The (10-14) surface of Sb4Te3 (R-3m) was studied in r2SCAN+D4, where its surface energy equals 0.42 J/m².